Calculated properties

monoclinic F4 Ti1 Tl1 (space group C2/c) was studied in r2SCAN+U shifted to the HSE06 gap, where its optical absorption edge at 1 μm⁻¹ (direct transitions only) equals 3.88 eV, its calculated onset energy in excess of the band gap E_g equals 0.69 eV, its optical absorption edge at 10 μm⁻¹ (direct transitions only) equals 6.02 eV, its direct absorption coefficient at 589 nm equals 0.00 per μm and its theoretical maximum power conversion efficiency of a 0.5 μm thick solar cell from direct absorption equals 0.4 %.
VO(SeO3) (space group P21/c) was studied in r2SCAN+U shifted to the HSE06 gap, where its optical absorption edge at 1 μm⁻¹ (direct transitions only) equals 3.59 eV, its calculated onset energy in excess of the band gap E_g equals 0.39 eV, its optical absorption edge at 10 μm⁻¹ (direct transitions only) equals 5.25 eV, its direct absorption coefficient at 589 nm equals 0.00 per μm and its theoretical maximum power conversion efficiency of a 0.5 μm thick solar cell from direct absorption equals 1.1 %.
Within r2SCAN+rVV10 shifted to the HSE06 gap, monoclinic C₈H₁₈N₄O₅ (space group C2) is found to have an optical absorption edge at 1 μm⁻¹ (direct transitions only) of 5.35 eV, a calculated onset energy in excess of the band gap E_g of 0.15 eV, an optical absorption edge at 10 μm⁻¹ (direct transitions only) of 5.56 eV, a direct absorption coefficient at 589 nm of 0.00 per μm and a theoretical maximum power conversion efficiency of a 0.5 μm thick solar cell from direct absorption of 0.0 %.
Within r2SCAN+rVV10 shifted to the HSE06 gap, trigonal O8 Re2 Zn1 (space group P3̄m1) is found to have an optical absorption edge at 1 μm⁻¹ (direct transitions only) of 5.65 eV, a calculated onset energy in excess of the band gap E_g of 0.07 eV, an optical absorption edge at 10 μm⁻¹ (direct transitions only) of 5.72 eV, a direct absorption coefficient at 589 nm of 0.00 per μm and a theoretical maximum power conversion efficiency of a 0.5 μm thick solar cell from direct absorption of 0.0 %.
tetragonal B1 O4 V1 (space group I4̄) was studied in r2SCAN shifted to the HSE06 gap, where its optical absorption edge at 1 μm⁻¹ (direct transitions only) equals 4.50 eV, its calculated onset energy in excess of the band gap E_g equals 0.00 eV, its optical absorption edge at 10 μm⁻¹ (direct transitions only) equals 4.63 eV, its direct absorption coefficient at 589 nm equals 0.00 per μm and its theoretical maximum power conversion efficiency of a 0.5 μm thick solar cell from direct absorption equals 0.0 %.
monoclinic Br2 H6 N2 Ni1 (space group C2/m) was studied in r2SCAN+U+rVV10 shifted to the HSE06 gap, where its optical absorption edge at 1 μm⁻¹ (direct transitions only) equals 3.89 eV, its calculated onset energy in excess of the band gap E_g equals 0.04 eV, its optical absorption edge at 10 μm⁻¹ (direct transitions only) equals 4.64 eV, its direct absorption coefficient at 589 nm equals 0.00 per μm and its theoretical maximum power conversion efficiency of a 0.5 μm thick solar cell from direct absorption equals 0.1 %.
Within r2SCAN shifted to the HSE06 gap+SOC, rhombohedral Br6 Li2 Pb1 Sn1 (space group R3) is found to have an optical absorption edge at 1 μm⁻¹ (direct transitions only) of 3.27 eV, a calculated onset energy in excess of the band gap E_g of 0.06 eV, an optical absorption edge at 10 μm⁻¹ (direct transitions only) of 3.38 eV, a direct absorption coefficient at 589 nm of 0.00 per μm and a theoretical maximum power conversion efficiency of a 0.5 μm thick solar cell from direct absorption of 2.4 %.
Within r2SCAN+rVV10 shifted to the HSE06 gap, tetragonal Cs2 F1 I1 (space group P4/nmm) is found to have an optical absorption edge at 1 μm⁻¹ (direct transitions only) of 5.20 eV, a calculated onset energy in excess of the band gap E_g of 0.04 eV, an optical absorption edge at 10 μm⁻¹ (direct transitions only) of 5.54 eV, a direct absorption coefficient at 589 nm of 0.00 per μm and a theoretical maximum power conversion efficiency of a 0.5 μm thick solar cell from direct absorption of 0.0 %.
Within r2SCAN+U shifted to the HSE06 gap, monoclinic F7 Mo1 Na3 (space group Cm) is found to have an optical absorption edge at 1 μm⁻¹ (direct transitions only) of 5.08 eV, a calculated onset energy in excess of the band gap E_g of 1.23 eV, an optical absorption edge at 10 μm⁻¹ (direct transitions only) of 7.33 eV, a direct absorption coefficient at 589 nm of 0.00 per μm and a theoretical maximum power conversion efficiency of a 0.5 μm thick solar cell from direct absorption of 0.0 %.
tetragonal Cd1 Cs2 F4 (space group I4/mmm) was studied in r2SCAN shifted to the HSE06 gap, where its optical absorption edge at 1 μm⁻¹ (direct transitions only) equals 7.16 eV, its calculated onset energy in excess of the band gap E_g equals 1.04 eV, its optical absorption edge at 10 μm⁻¹ (direct transitions only) equals 7.62 eV, its direct absorption coefficient at 589 nm equals 0.00 per μm and its theoretical maximum power conversion efficiency of a 0.5 μm thick solar cell from direct absorption equals 0.0 %.
hexagonal B9 Ba3 O18 Sc1 (space group P6₃/m) was studied in r2SCAN shifted to the HSE06 gap, where its optical absorption edge at 1 μm⁻¹ (direct transitions only) equals 7.52 eV, its calculated onset energy in excess of the band gap E_g equals 0.19 eV, its optical absorption edge at 10 μm⁻¹ (direct transitions only) equals 7.71 eV, its direct absorption coefficient at 589 nm equals 0.00 per μm and its theoretical maximum power conversion efficiency of a 0.5 μm thick solar cell from direct absorption equals 0.0 %.
Within r2SCAN+U shifted to the HSE06 gap, orthorhombic Cr2 F7 (space group Imma) is found to have an optical absorption edge at 1 μm⁻¹ (direct transitions only) of 3.55 eV, a calculated onset energy in excess of the band gap E_g of 0.52 eV, an optical absorption edge at 10 μm⁻¹ (direct transitions only) of 5.13 eV, a direct absorption coefficient at 589 nm of 0.00 per μm and a theoretical maximum power conversion efficiency of a 0.5 μm thick solar cell from direct absorption of 1.3 %.